Calculated properties

CrRu2Rh6 in C2/m; PBEsol+DMFT; theoretical band gap: 0.00 eV
TaNi7 in Fm-3m, in the CrNi7 lattice; r2SCAN; theoretical band gap: 0.00 eV
Mg4ZrAg5 in P4/mmm; LAK; theoretical band gap: 0.00 eV
NiAgPt in Imma, at a pressure of 4.5 GPa; HSE06; theoretical band gap: 0.00 eV
IrNi3Ge2Si2 in Pm, uniaxial strain ∥ [001]: +1.2%; PBEsol; theoretical band gap: 0.00 eV
C3H9ClSn in P21/m; rVV10; theoretical band gap: 4.31 eV
BaPd2Cd in Pmmn; HSE06; theoretical band gap: 0.00 eV
orthorhombic-I HfO2 in Pbca, +3% [001]/[010] shear strain; HSE06; theoretical band gap: 6.00 eV; vs measured: unstrained HfO2 (phase not stated): band gap = 5.65 eV (indirect)
Hg4Se3Te in R3m, +1% biaxial strain in the (0001) plane; HSE06; theoretical band gap: 0.00 eV
SbP in C2/m, at a pressure of 1 GPa; PBEsol; theoretical band gap: 0.00 eV
Rh3AgCu2Al2 in Pmmm, uniaxial strain ∥ [010]: -0.8%; PBEsol; theoretical band gap: 0.00 eV
In2Ga4AlSb7 in R3m; HSE06; theoretical band gap: 0.48 eV
Fe2Co3 in P3m1; PBEsol; theoretical band gap: 0.00 eV
Ba2LaRuO6 in P-1; vdW-DF-cx (remark: doubtful: the gap is so narrow that the bands may be crossed or inverted); theoretical band gap: 0.05 eV
In6AsP5 in P31m; r²SCANh; theoretical band gap: 1.45 eV
Cs2KZrOF5 in I4mm; HSE06; theoretical band gap: 6.63 eV
Pb3SnSeTe2S in Pmm2, -0.8% biaxial strain in the (001) plane; GW (G0W0@HSE06) (remark: doubtful: the cells may differ in a second way, such as a distortion that only some of them made, so their differences needn't come from the stated change); theoretical band gap: 0.43 eV
MgCd3Zn2Se6 in P3m1; TASK; theoretical band gap: 2.37 eV
C14H10Al2Cl4O4 in P-1; DD-RSH-CAM+SOC; theoretical band gap: 5.95 eV
Mn5Ni in Amm2; LAK; theoretical band gap: 0.00 eV
C2ZnN2 in I-42d, in the C2HgN2 lattice; HSE06+D3; theoretical band gap: 7.19 eV
AgInSn in F-43m; PBEsol+SOC; theoretical band gap: 0.00 eV
ScCd3AlO6 in R3m; HSE06; theoretical band gap: 2.00 eV
IrF4 in Fdd2, +0.5% biaxial strain in the (100) plane; PBEsol; theoretical band gap: 0.00 eV
Cd3Hg2S5 in Imm2; HSE12; theoretical band gap: 1.60 eV
Cs4CdZnGe2 in C2/m; revM06; theoretical band gap: 1.91 eV
Na2Hg2CaBi2 in R-3m, (0001) plane strained biaxially by -2%; TM; theoretical band gap: 0.00 eV
Pd4CuAgSn2 in P4/nmm, at a pressure of 16 GPa; PBEsol; theoretical band gap: 0.00 eV
Sb4TeSe3Cl4 in P3m1, on the lattice of Sb4TeSe3Br4; HSE06+D3; theoretical band gap: 1.75 eV
BaBF5 in Pmn21; MGGAC; theoretical band gap: 9.23 eV
Mn4Al4Si3Ge in I4mm, non-spin-polarized; PBEsol; theoretical band gap: 0.00 eV
CsNa2TaSe3O in Cm, at a pressure of 3 GPa; LAK; theoretical band gap: 3.20 eV